Tl2SnF2Br3Cl (Cm); rev-vdW-DF2; ΔH_mix relative to Tl2SnF2Cl4 (C2/m) and Tl2SnF2Br4 (C2/m) 0.320 meV/atom